Calculated properties

- amorphous HfO2 with 6.7 OH per nm², reaction O-H* + Y(MeCp)3 → O-Y(MeCp)2* + MeCpH (Y(MeCp)3 = tris(methylcyclopentadienyl)yttrium) at a full inhibitor layer of butanethiol (bound by BuSH + OH* → C4H9S* + H2O; 3.3 per nm²), less one molecule per cell,, 1.19 nm² cell: optB88-vdW//r²SCAN+rVV10 (remark: not checked against measurements; one patch of a glass that a learned potential made) ΔE, separated reactants → adsorbed products -1.59 eV
- pristine TiN(100), reaction [C6H5N]H* + ZnEt2 → [C6H5N]ZnEt* + C2H6 (ZnEt2 = diethylzinc) at a full inhibitor layer of aniline (bound by aniline → C6H6N* + ½ H2; 4.5 per nm²), less one molecule per cell,, 1.78 nm² periodic slab, gas held at 10 Pa: transition-state theory on optB88-vdW//r²SCAN+rVV10 (remark: not checked against measurements; its electronic state is in doubt; with estimated vibrations) Arrhenius activation energy Ea with the adsorbed state as initial state, T = 250 °C 1.69 eV, lg(k/s⁻¹) for the reaction starting from the adsorbed state, 250 °C -3.0, log10 of the rate constant of the reverse reaction in s⁻¹ at 250 °C -10.7, activation energy from the local Arrhenius slope for gaseous product desorption at 250 °C 0.29 eV, log10[k_des(product) (s⁻¹)] at 250 °C 10.5
- bare ruthenium(0001), bis(ethylcyclopentadienyl)ruthenium adsorbed on a full inhibitor layer of 1-hexene (bound by BuCHCH2 → C6H11* + ½ H2; 4.4 per nm²), 1.57 nm² periodic slab, gas held at 10 Pa: transition-state theory on r²SCAN+rVV10 (remark: not checked against measurements; with estimated vibrations) log10 of the equilibrium fractional coverage of the molecular (non-dissociated) precursor state at 250 °C, ignoring its reactions -8.6
- bare W(110), trichloro(cyclopentadienyl)hafnium adsorbed on a full inhibitor layer of aniline (bound by aniline → C6H6N* + ½ H2; 2.7 per nm²), less one molecule per cell,, 1.48 nm² cell: r²SCAN+rVV10 (remark: not checked against measurements) molecular E_ads, negative for exothermic adsorption -1.86 eV